{"formula": "ordered In0.25Al0.75As", "sg": "P-43m", "case": "Nb on the In site, an ordered alloy", "xc": "DD-RSH-CAM", "luminescence band width at room temperature for capture of an electron by the defect with charge +1 [eV]": 0.23}
{"formula": "reconstructed SiO2 (α-cristobalite) (101) with NH2, after adsorbing 1.2 HF per nm²", "case": "1.63 nm² cell", "xc": "r2SCAN+rVV10", "remark": "from a provisional projection; the surface is metastable, as it has a lower form", "initial-state average ICOHP of the back bonds to O left unbroken, for surface Si that gains 1 added F neighbors [eV]": -8.91, "avg. ICOHP (Si–O back bonds, intact), after modification, surface Si bound to 1 added F [eV]": -9.21}
{"formula": "Si2N2O", "sg": "Cmc21", "case": "C on N's site next to C on N's site, charge 0, spin 1, about C1 symmetry, nucleus: Si with 1 O at 1.63 Å, 2 N at 1.72 to 1.73 Å and 1 C at 1.81 Å, 1.81 Å from the atom with the most spin", "xc": "PBEsol on HSE06 geometries", "local spin population from Voronoi analysis [electrons]": 0.018}
{"formula": "gas-phase protolysis Sc(Me-amd)3 + H2O2 → Sc(Me-amd)2(OOH) + HMe-amd", "case": "HMe-amd: N,N'-dimethylacetamidine, Me-amd: N,N'-dimethylacetamidinate", "xc": "ωB97X-D3(BJ)", "interatomic distance R(Sc-O) of the newly created bond in the first product [Å]": 2.00, "Mayer bond order of the new Sc-O bond in the first product": 1.14, "net atomic charge of Sc in the first product by Hirshfeld partitioning [e]": 0.53, "H-N bond length in the second product (bond formed by the reaction) [Å]": 1.00, "Mayer bond index for the H-N bond formed in the second product": 0.97}
{"formula": "bilayer of WSiGeN4 (N-Si-N-W-N-Ge-N from the bottom) on MoSi2N4 in AbBcBbA CbBaBbC stacking", "case": "sites lettered from the bottom, anions in capitals, strained to a common lattice", "xc": "optB86b-vdW", "remark": "not checked against measurements", "energy relative to AbBcBbA BaAcAaB stacking [meV per unit cell]": 42.83, "interlayer distance between facing atomic planes [Å]": 3.118, "electrostatic potential step Δφ across the slab (vacuum above minus below) [mV]": -545.7, "interlayer shear mode of rigid layers [cm^-1]": 8.3, "interlayer breathing mode frequency in the rigid-layer approximation [cm^-1]": 27.6}
{"formula": "non-crystalline In-Zn oxide of metal composition In:Zn = 2:1", "case": "O atom (bonded to 3 In and 1 Zn at 2.11 to 2.22 Å), defect-free, quenched sample 7", "xc": "r2SCAN with semicore states", "remark": "such values missed their lab check; a learned potential made the glass", "NQCC C_Q for ¹⁷O [MHz]": 2.84}
{"formula": "gas-phase addition MoOCl4 + SiH3N(CH3)2 → Mo(N(CH3)2)(SiH3O)Cl4", "xc": "PBE0-D3(BJ)//ωB97X-D3(BJ) (ωB97X-V for some structures)", "remark": "not checked against measurements", "ΔH_rxn at 298 K [kJ mol⁻¹]": -43.9}
{"formula": "aqueous conversion of [MoO(C2O4)(OH)(H2O)2] (distorted octahedral, doublet, ligand bound by 2 carboxyl O) to [MoO(C2O4)(OH)(H2O)] (trigonal bipyramidal, doublet, ligand bound by 2 carboxyl O)", "case": "balanced by liquid water; ligand, in any protonation state: oxalate", "xc": "PBE0-D3(BJ)/SMD//B3LYP-D4 with no outer waters", "remark": "not checked against measurements", "standard Gibbs energy difference (products − reactants) at 25 °C [kJ mol⁻¹]": 3.0}
{"formula": "MoC", "sg": "P-6m2", "case": "Re dissolved, rich limits set by the pure elements or spontaneous vacancies, ignoring other compounds", "xc": "PBEsol on r2SCAN geometries", "remark": "not checked against measurements", "Mo-rich equilibrium activation enthalpy of interstitial diffusion, with its most stable site as the zero of energy [eV]": 11.88, "C-rich equilibrium activation enthalpy of interstitial diffusion, with its most stable site as the zero of energy [eV]": 12.33}
{"formula": "AlN", "case": "Ti on the Al site next to Be on the Al site, charge -1, spin 1/2, about Cs symmetry, nucleus: N with 1 Be at 1.83 Å, 2 Al at 1.85 Å and 1 Ti at 1.91 Å, 1.91 Å from the atom with the most spin", "xc": "HSE06", "spin-up minus spin-down p occupation in the atom's PAW sphere [electrons]": -0.018}
{"formula": "Ge", "case": "As-vacancy complex, net spin 1 μB at charge -2 and 0 μB at charge -3", "xc": "HSE06", "remark": "less sure for a partly filled level; such barriers missed their lab check, and real ones can be far lower", "classical thermal barrier for electron capture from the 1D configuration-coordinate model, starting charge state -2 [eV]": 0.07, "nonradiative electron capture barrier in the Marcus approximation, charge state -2 before capture [eV]": 0.11, "Eb (Marcus), hole capture, q = -3 [eV]": 1.40}
{"formula": "rhombohedral perovskite LaAlO3", "case": "interstitial Ta atom", "xc": "r2SCAN with HSE06 band edges", "remark": "a lower state may be missing; the guest may have taken a host atom's site; an unsure finite-size correction; such peaks were too low in GaN", "peak photon energy emitted if hole capture by the +4 charge state is radiative [eV]": 2.45}
{"formula": "Mg/Sb co-substituted rutile TiO2 (2 Mg and 4 Sb per 12 f.u., each replacing one Ti)", "case": "lowest arrangement found, stress-free, space group Pmmn, the ideal rutile cell's axes a ≤ b", "xc": "r2SCAN+rVV10", "remark": "this method missed its lab check; undoped rutile TiO2 comes out much too soft", "polar soft-mode frequency ωSM along a [cm^-1]": 70, "frequency of the b-polarised soft phonon [cm^-1]": 70, "ω_soft (E ∥ c) [cm^-1]": 175, "soft-mode fraction of the ionic dielectric constant along a": 0.18, "soft-mode fraction of the ionic dielectric constant along b": 0.18, "proportion of the ionic dielectric response along c arising from the soft phonon": 0.15}
{"formula": "third transition state (TS3) in the aqueous cleavage of the Si-Ge bond of Si(OH)F2-GeH3, a cluster model of SiGe, by F⁻", "case": "3 further explicit waters, etchant at 1 mol/L, associative path; at this point: H transfer", "xc": "B3LYP-D4/C-PCM", "Si–Ge(leaving group) distance [Å]": 4.186, "imaginary frequency (absolute value) [cm^-1]": 471}
{"formula": "gaseous PdF(hfac)", "case": "name: fluoro(hexafluoroacetylacetonato)palladium", "xc": "B2GP-PLYP-D3(BJ)//ωB97X-D3(BJ)", "remark": "not checked against measurements; spin-contaminated", "IE_v [eV]": 10.49, "AIE [eV]": 10.09}
{"formula": "wurtzite BeO", "case": "Ag on the Be site", "xc": "r2SCAN with HSE06 band edges", "remark": "such peaks were too low in GaN; this method missed its lab check on levels", "luminescence band maximum for radiative capture of an electron by the defect with charge 0 [eV]": 5.33}